Computed values

Mg2AlB4O in R-3m by DFT-r2SCAN => net magnetic moment 0.00 μB per atom
Pa2Fe3Co in Pmna by DFT-r2SCAN => shear modulus 39 GPa, Young's modulus 108 GPa
Mg6Ni5O12 in P31, #144 by r²SCAN+U => calculated band gap 0.42 eV
Si4B30As4P in P-1 by DFT-HSE06 => calculated least direct gap 3.64 eV
BeGa2GeN4 in I-4, #82 by DFT-r2SCAN => formation energy -0.69 eV per atom
Cs4SiTe4 in P-43n, #218, temperature: 300 by r²SCAN+rVV10 => lattice thermal conductivity in its best direction at 300 K by the Boltzmann equation in r2SCAN 0.38 W/(m K), mean lattice thermal conductivity with one isotope of each element at 300 K by the Boltzmann equation in r2SCAN 0.38 W/(m K), share of the heat-carrying phonons' scattering that is by four-phonon collisions at 300 K by the Boltzmann equation in r2SCAN 7.2 %, free path beyond which half of the heat is carried at 300 K by the Boltzmann equation in r2SCAN 15.0 nm, lattice thermal conductivity along a at 300 K by the Boltzmann equation in r2SCAN 0.38 W/(m K), lattice thermal conductivity along b at 300 K by the Boltzmann equation in r2SCAN 0.38 W/(m K)
ZnAl2SnN4 in I-4, #82, (123) face by DFT-r2SCAN (remark: may be polar) => surface energy 2.49 J/m²
Ba4ZrN4 in P-1, #2 by DFT-HSE06 => calculated band gap 1.84 eV
ZnAl2SiAs4 in I-42m, #121 by DFT-r2SCAN => density 4.18 g/cm³, energy above competing phases 6 meV/atom, cohesive energy 3.55 eV/atom
Cs4CdGa12Sb6P4 in I-43m, temperature: 900, bands: hse06, carriers: electrons, doping: 19 by AMSET without the carriers' screening of phonons (r²SCAN's bands fitted to HSE06's, with spin-orbit coupling) => Seebeck coefficient with 10¹⁹ electrons per cm³ at 900 K by AMSET -408 μV/K, peak power factor with electrons at 900 K by AMSET 63.9 μW/(cm K²), peak power factor with electrons at 900 K by AMSET along the best axis 63.9 μW/(cm K²), ratio of the best axis's peak power factor with electrons at 900 K by AMSET to the worst axis's at that doping 1.0, peak figure of merit with electrons at 900 K for an assumed lattice 2.43
Tl5SrTiNbSe8 in P21212 by r²SCAN+rVV10 => volume 29.6 Å³ per atom
CdZnTeSe in R3m, #160 by r²SCAN+rVV10 => lattice thermal conductivity along a at 300 K by the Boltzmann equation in r2SCAN 7.02 W/(m K), lattice thermal conductivity along b at 300 K by the Boltzmann equation in r2SCAN 7.02 W/(m K), lattice thermal conductivity along c at 300 K by the Boltzmann equation in r2SCAN 6.23 W/(m K), free path beyond which half of the heat is carried at 300 K by the Boltzmann equation in r2SCAN 102.3 nm, mean lattice thermal conductivity with one isotope of each element at 300 K by the Boltzmann equation in r2SCAN 6.91 W/(m K), share of the heat-carrying phonons' scattering that is by four-phonon collisions in r2SCAN with dispersion forces at 300 K 21 %